Computed values

DFT (LDA) gives C3 Nb2 Ta1 in Immm, No. 71 (-1% biaxial strain in the (001) plane) a density of states within about 0.2 eV of the Fermi level of 0.321 states/eV per atom, an energy relative to the unstrained cell of 4.764 meV/atom and a mean in-plane stress, positive in tension of -7.267 GPa.

DFT (PBE) gives C2 Ge3 Si3 Sn2 in R3m, No. 160 a density of states within about 0.2 eV of the Fermi level of 0.096 states/eV per atom.

DFT (PBE) gives PbSi in I-4m2 a density of states within about 0.2 eV of the Fermi level of 0.488 states/eV per atom and a mean Fermi velocity of 11.53 10⁵ m/s.

DFT (r2SCAN) predicts that SnGe in P3m1 has a density of states within about 0.2 eV of the Fermi level of 0.085 states/eV per atom.